1. β-Si3N4(0001) with 6.0 OH and 6.0 NH per nm², etch step (*N)2Si(OH)2 + H2O(g) → (*N)Si(OH)3 + *NH (H2O breaking the Si-N back bond; once the site has reacted with 1 H2O; the site also has a dative bond to *NH2), 1.50 nm² cell: RPBE//r2SCAN+rVV10 (remark: not checked against measurements; other bonds change too; the surface is metastable, as it has a lower form) reaction energy at the most favourable site found (product relative to separated reactants) -1.88 eV
2. reaction HI* → H* + I* on Ru(0001) precovered with 2.9 tmm per nm², 1.02 nm² cell, tmm: trimethylenemethane: RPBE//rev-vdW-DF2 (remark: not checked against measurements) reaction energy with each species adsorbed separately -1.17 eV
3. loss of one F atom from adsorbed BF2 to the Ir(100) surface, leaving BF* and F*: rev-vdW-DF2 (remark: not checked against measurements) reaction energy with each species adsorbed separately 0.21 eV
4. SiH3CH3* → SiH2CH3* + H* on tetragonal WSi2(112), Si-terminated, 4.0 N(CH3)2 nm⁻² precoverage, 1.24 nm² cell: rev-vdW-DF2 (remark: not checked against measurements) reaction energy with each species adsorbed separately -0.56 eV
5. Si4O5N2 in the amorphous state, reaction Si-O + HCl → Si-Cl + H-O of one molecule with one Si-O bond, at one 1.62 Å bond picked as typical, with the attacked Si bonded to 3 O and 1 N, and the leaving O to 2 Si at an angle of 124° to the bond: rev-vdW-DF2 on r2SCAN+rVV10 geometries (remark: the same calculation in r2SCAN+rVV10 missed its lab check on reaction energies; a learned potential made the glass; the attacked bond doesn't fully break) reaction energy relative to the gas-phase molecule and the pristine glass (negative = exothermic) 1.49 eV
6. loss of one H atom from adsorbed CH3N(CH2)CHCH(O)N(CH3)CH3 to the Co(0001) surface, leaving CH3N(CH)CHCH(O)N(CH3)CH3* and H*: RPBE//rev-vdW-DF2 (remark: not checked against measurements) reaction energy with each species adsorbed separately -0.19 eV
7. splitting of Al(CH3)Cl* into AlCl* + CH3* on the mixed aluminum/ruthenium-terminated RuAl(110) surface: r2SCAN+rVV10//rev-vdW-DF2 (remark: this method puts whole depositions too far uphill; the slab's lower magnetic state isn't used) reaction energy with each species adsorbed separately -0.15 eV
8. dissociation of adsorbed cyclo[C(CH3)N(CH3)SiH2N(CH3)] into adsorbed cyclo[C(CH3)N(CH3)SiHN(CH3)] and adsorbed H on the Ni/Si-terminated NiSi(010) slab (axis convention b < a < c): RPBE//rev-vdW-DF2 (remark: not checked against measurements) reaction energy with each species adsorbed separately -0.20 eV
9. amorphous SiO2 surface with an OH density of 4.1 nm⁻², reaction O-H* + O-Fe(C5H5)* → (O)2Fe* + CpH (later ligand exchange; following O-H* + FeCp2 → O-Fe(C5H5)* + CpH; the grafted Fe is bonded to one O and one OH of the surface), 1.45 nm² cell: r2SCAN+rVV10 (remark: not checked against measurements; may be largely strain; one patch of a glass that a learned potential made) reaction energy to the separated products 1.36 eV
10. amorphous organosilicate dielectric (SiCOH) with a CH2 bridge fraction of 0.25 (model composition Si32C16O48H32), reaction Si-C + CH3OH → Si-OCH3 + H-C of one molecule with one Si-C bond, at one 1.86 Å bond picked as typical, with the attacked Si bonded to 2 O and 2 C, and the leaving C to 2 H and 2 Si at angles of 108°, 110° and 118° to the bond: r2SCAN+rVV10 (remark: this method missed its lab check on reaction energies; the glass is a bond-switching model) reaction energy relative to the gas-phase molecule and the pristine glass (negative = exothermic) -0.45 eV
11. the reaction Ni(tmeda)Cl2* + Al(N(CH3)2)2* → Ni(tmeda)Cl* + Al(N(CH3)2)2Cl* on Al-terminated NiAl(100), tmeda: tetramethylethylenediamine: optB88-vdW//rev-vdW-DF2 (remark: this method puts whole depositions too far uphill) reaction energy with each species adsorbed separately -0.57 eV
12. the reaction HI* → H* + I* on Ni-terminated δ-Ni2Si(100) (axes b < a < c) precovered with 6.7 I per nm², 1.05 nm² cell: RPBE//rev-vdW-DF2 (remark: not checked against measurements) reaction energy with each species adsorbed separately -0.52 eV